Simulation summary

C2 adsorbed on (111)-oriented NiSi with Ni/Si termination after predeposition of 13.0 Si atoms/nm², 1.16 nm² of surface per periodic cell by RPBE//rev-vdW-DF2 (remark: the same calculation in rev-vdW-DF2 missed its lab check on clean surfaces; the surface itself rearranges) -> E_form using CH4 gas and H2 gas as references 4.87 eV, ΔE_ads relative to the clean surface (positive = weaker adsorption) 0.66 eV
α-quartz SiO2(0001) with 9.7 geminal silanols per nm², ordered monolayer of the silanetriol C12H28O3Si (O-H* + R-Si(OH)3 → O-Si(OH)2R* + H2O, R = dodecyl), 3.25 molecules per nm², 2 per cell by rev-vdW-DF2 (remark: the silanes aren't cross-linked) -> number of tail bonds in the gauche conformation 1 per cell, mean count of surface attachment bonds 1 per molecule, mean d(Si_mol–O_surf) 1.69 Å
amorphous multicomponent oxide with In, Ga and Zn cations in a mole ratio of 2:2:1, Ga atom (bonded to 4 O; 3.45 Å from the defect) at interstitial H (charge -1; as a hydroxyl; nearest metals Ga at 2.3 Å, Ga at 2.8 Å, In at 2.9 Å, Zn at 2.9 Å and In at 3.3 Å) by DFT (r2SCAN) (remark: not checked against measurements; a learned potential made the glass; metals trap two of the electrons, and in HSE06 such forms are almost never as stable as charge +1; includes a lasting rearrangement of the glass; without the cell's charged background, about 0.2 eV higher per unit of positive charge; with the core hole its sign may differ) -> ΔEB(Ga 1s, initial state) with respect to the pristine-film Ga average 0.46 eV, Ga 1s BE shift (initial state only, same atom, defective minus pristine) 0.03 eV
Ag (Fm-3m), O–vacancy complex, O coordinated by 4 Ag by DFT (r2SCAN) -> d_min(O-Ag) 2.31 Å, off-centre distance of oxygen from the closest ideal silver site (vacated) 1.05 Å
the product complex of the gas-phase ligand exchange RhCl(CO)2 + SiH2I2 → RhI(CO)2 + SiH2ClI, singlet by ωB97X-D3(BJ) -> d(Rh–Cl) for the bond broken by the reaction 3.48 Å, Mayer bond order of the Rh–Cl bond broken in the reaction 0.06, d(Si–I) for the bond broken by the reaction 3.28 Å, Mayer bond order of the Si–I bond broken in the reaction 0.08, separation of the rhodium and iodine atoms between which the reaction forms a bond 2.57 Å, Mayer bond index of the Rh-I bond that the reaction creates 0.98
cubic diamond (C), interstitial oxygen, charge 0, C2 symmetry, local vibrational mode: the 2nd highest of 2 found about its light atoms, mostly of atoms other than the defect's O by DFT (r2SCAN) -> harm. freq. 1473 cm-1, ω_harm (¹⁶O→¹⁸O at defect O) 1470 cm-1
amorphous multicomponent oxide with In, Ga and Zn cations in a mole ratio of 5:1:3, O atom (bonded to 2 In and 2 Zn; 3.36 Å from the defect) at an O vacancy (charge +2; the missing O was bonded to 2 In and 2 Zn; nearest metals Zn at 2.3 Å, In at 2.6 Å, Zn at 2.8 Å, In at 2.8 Å and Ga at 3.1 Å) by DFT (r2SCAN) (remark: such values missed their lab check; a learned potential made the glass; includes a lasting rearrangement of the glass) -> ¹⁷O C_Q 2.60 MHz, quadrupolar asymmetry 0.47
monoclinic HfO2, substitutional nitrogen on the oxygen site adjacent to substitutional magnesium on the hafnium site, lowest-energy configuration for each charge state by DD-r2SCAN (remark: its two charges lie on unlike sites or axes; not checked against measurements) -> (0/+) donor level above the valence band 2.46 eV, pressure dependence of the (+1/0) level above EV, d(ET − EV)/dP -6 meV/GPa, ∂(E_CBM − ε(+1/0))/∂P 13 meV/GPa
gaseous MnI(CO)3⁻, doublet, anion of: tricarbonyliodomanganese by ωB97X-D3(BJ) -> distance between the manganese and iodine atoms 2.555 Å, min. Mn-C distance (centre to ligand) 1.771 Å, longest Mn–C distance from the central atom to a ligand 1.799 Å, minimum C-Mn-C angle 90 deg, largest angle subtended at Mn by two C atoms 101 deg, min ∠C-Mn-I 117 deg
defect complex of Sn_Ga and H near the interface of amorphous HfO2 on amorphous InGa3Zn2O8, z = 6.3 Å into amorphous InGa3Zn2O8, with z = 0 at interface 1 by HISS (remark: one site in one model; not checked against measurements) -> energy change on passivation, atoms exchanged with H2 molecules, Fermi level at midgap of amorphous InGa3Zn2O8 (negative if exothermic) -1.89 eV
amorphous In-Ga-Zn oxide (In:Ga:Zn = 2:1:2), Ga atom (bonded to 4 O at 1.82 to 1.92 Å), defect-free, quenched sample 1 by LAK on r2SCAN geometries (remark: such values missed their lab check; a learned potential made the glass) -> C_Q (e²qQ/h) of ⁷¹Ga 16.9 MHz
antipolar orthorhombic (Pbca) HfO2 with Ba on 3.12% of the cation sites and compensating vacancies on 1.56% of the O sites, clamped to the polar phase's (111) plane at +2% biaxial strain, in its own lowest orientation, one quasi-random Hf31BaO63 cell by DFT (LDA) (remark: not checked against measurements) -> film energy relative to the polar orthorhombic phase (Pca2_1) film -6.8 meV per formula unit
bare Cu(111), band of the symmetric C-H stretch of CH3 bonded to C (one mode per cell) at the reacting site after the step EtSH → SEt* + H* (EtSH dissociates at a bond to H), 0.9 nm² cell by r2SCAN+rVV10 (remark: the product may have lower forms) -> mean length of the bonds involved in the stretch 1.096 Å, Cartesian interatomic force constant along the bond 29.0 eV/Å²
a-InGaZnO4 (cooling rate 270 K/ps), O atom (bonded to 2 Ga and 1 Zn; 3.23 Å from the defect) at an O vacancy holding one H (charge +1; as H on metal; the missing O was bonded to 1 In and 3 Zn; nearest metals Zn at 1.9 Å, Zn at 1.9 Å, Zn at 2.3 Å, In at 2.4 Å and Ga at 3.6 Å) by DFT (r2SCAN) (remark: such values missed their lab check; a learned potential made the glass) -> ¹⁷O C_Q 5.56 MHz, quadrupolar asymmetry 0.58
clean (001)-oriented C54 TiSi2 surface, C atom (bonded to 3 H and Si; one of 2 alike) of intact adsorbed SiMe2(NMe2)2, θ = 0.64 nm⁻² by RPBE ΔSCF on r2SCAN+rVV10 geometries (remark: its lab check passed, but had no case like this; the thin slab distorts; the surface is metastable, as it has a lower form; the hole is probably overscreened in this small cell) -> C 1s core-level binding energy relative to EF (calibrated against one experimental peak) 285.12 eV
gaseous Ir(CH2CHCHCH2)(SiH3) by ωB97X-D3(BJ) -> permanent electric dipole moment (μ) 1.17 D
2H-WSe2 (P63/mmc) containing 2.0×10²¹ cm⁻³ substitutional As_Se defects (6.25% of Se sites), layered bulk crystal, periodic neutral dopants, pristine r2SCAN+rVV10 cell, no SOC by LAK on r2SCAN+rVV10 geometries (remark: the same calculation in HSE06 missed its lab check) -> optical mass m_opt of the pristine host in the rigid-band approximation (RBA) at equivalent hole doping 0.881 m_0, unscreened Drude plasma frequency of the pure host with equivalent rigid-band hole doping 1.78 eV
the gas-phase dissociation nBuNH2⁺ → nBu + NH2⁺, parent molecule: butylamine by ωB97M-V//ωB97X-D3(BJ) (remark: not checked against measurements) -> ΔE_diss(0 K) 6.17 eV
V_O in an W(110)/a-Al2O3/W(110) stack with 6.2 extra O atoms per nm², in amorphous Al2O3, 7.5 Å from the outermost electrode layer at interface 1, site with 3 Al nearest neighbours, areal density 8.8×10¹³ cm⁻² by hybrid DFT (HSE06) (remark: one site in one model) -> q at EF of the electrode 2 e, minimum Al-Al distance across the vacant site 3.32 Å
the gas-phase dissociative ionization e⁻ + CClBrI2 → CClBrI⁺ + I + 2 e⁻ by B2GP-PLYP-D3(BJ)//ωB97X-D3(BJ) (remark: this method's mean absolute error is over its lab check's limit) -> 0 K thermochemical threshold energy 9.32 eV
surface reaction CH3C(O)2CC(CH2)O_ads → CH3C(O)O_ads + CH2C(C)O_ads over Rh(211) by optB88-vdW//rev-vdW-DF2 (remark: the same calculation in rev-vdW-DF2 missed its lab check) -> activation barrier relative to the adsorbed reactant 0.57 eV
hydroxylated α-Al2O3(0001) surface (15.3 bridging OH nm⁻²), reaction O-H* + O-SiH3* → (O)2SiH2* + H2 (later ligand exchange; following O-H* + SiH3(NiPr2) → O-SiH3* + HNiPr2; the grafted Si is bonded to one O of the surface), cell cross-section 1.37 nm² parallel to the surface by HSE06-D3(BJ)//r2SCAN+rVV10 (remark: r2SCAN+rVV10 missed its lab check on barriers) -> activation barrier 1.37 eV, Ea,rev (from adsorbed products) 1.70 eV
MoP (P-6m2), freestanding 4.93 nm thick membrane with (0001) surface orientation, made, 31-atomic-layer slab, Mo termination on both surfaces, 300 K, current ∥ [11-20] by PBEsol on rescaled r2SCAN geometries (remark: not checked against measurements) -> ballistic conductance per unit width 38.6 G₀/nm, G_ballistic/A 0.611 ×10¹⁵ S/m², ballistic conductance per unit area normalised by its bulk value 0.973, (σ/τ)/(σ/τ)_bulk at equal constant τ 0.778
the gas-phase oxidative addition Ru(tmm)(CO)2 + SiH4 → RuH(SiH3)(tmm)(CO)2, tmm: trimethylenemethane by ωB97M-V//ωB97X-D3(BJ) (remark: this method missed its lab check on transition metals' reaction enthalpies; a species has a lower, rearranged form; the bond is only partly broken in the product) -> heat of reaction ΔH at 298 K -100.3 kJ mol⁻¹, Gibbs free energy of reaction at 100 °C and 1 bar -46.2 kJ mol⁻¹, Gibbs free energy of reaction at 200 °C and 1 bar -31.2 kJ mol⁻¹, Gibbs free energy of reaction at 300 °C and 1 bar -16.3 kJ mol⁻¹, Gibbs free energy of reaction at 400 °C and 1 bar -1.5 kJ mol⁻¹